Computed values

TiMnCoSn (space group F-43m, No. 216), Mn_Ti^0, 32-atom cell / GGA-PBEsol / electronic DOS in a window of about ±0.4 eV centered on the Fermi energy 0.654 states/eV per atom / spin polarization near EF 13.84 % / total spin magnetic moment of the cell 3.042 μB / highest spin magnetic moment among all atomic sites 2.891 μB
W2VSnS8 (space group Imm2) / DFT-LDA / electronic DOS in a window of about ±0.4 eV centered on the Fermi energy 0.323 states/eV per atom / spin polarization near EF 10.89 % / highest spin magnetic moment among all atomic sites 0.706 μB
Sr3Zn11 (space group Immm, No. 71), Ta_Sr (17-fold site), 16.7% Ta / GGA-PBEsol / electronic DOS in a window of about ±0.4 eV centered on the Fermi energy 0.397 states/eV per atom
Ca2CoWO6 (space group Fm-3m, No. 225) / r2SCAN meta-GGA / electronic DOS in a window of about ±0.4 eV centered on the Fermi energy 0.297 states/eV per atom / spin polarization near EF -99.35 % / highest spin magnetic moment among all atomic sites 2.717 μB
MgLa2Zn3Ga4 (space group C222, No. 21), Sn_Ga (site 2 of 3), 1 in 12 / GGA-PBEsol / electronic DOS in a window of about ±0.4 eV centered on the Fermi energy 0.324 states/eV per atom
Sc4Ge2N (space group I4/mmm) / GGA-PBEsol / electronic DOS in a window of about ±0.4 eV centered on the Fermi energy 0.642 states/eV per atom
CaMgIn (space group I4/mmm, No. 139), V_In^0, 30-atom cell / r2SCAN meta-GGA / electronic DOS in a window of about ±0.4 eV centered on the Fermi energy 0.589 states/eV per atom
FeAl6 (space group Cmcm, No. 63), As_Al (site 3 of 3), 1 in 24 / HSE06 hybrid DFT / electronic DOS in a window of about ±0.4 eV centered on the Fermi energy 0.284 states/eV per atom
Sc3Te2S2 (space group P-1, No. 2), Br_S, 1 in 10 / r2SCAN+rVV10 / electronic DOS in a window of about ±0.4 eV centered on the Fermi energy 0.373 states/eV per atom
TiCoPtAl (space group I-4m2, No. 119) / vdW-DF3-opt1 / electronic DOS in a window of about ±0.4 eV centered on the Fermi energy 0.664 states/eV per atom
La2Rh3Au (space group R-3m, No. 166), Rh_La^0, 24-atom cell / DFT-LDA / electronic DOS in a window of about ±0.4 eV centered on the Fermi energy 0.789 states/eV per atom
Pd7Au (space group Fm-3m, No. 225), Ni_Pd (next to 2 Au and 10 Pd), 1 in 28 / GGA-PBEsol / electronic DOS in a window of about ±0.4 eV centered on the Fermi energy 1.519 states/eV per atom / spin polarization near EF -14.86 % / highest spin magnetic moment among all atomic sites 0.975 μB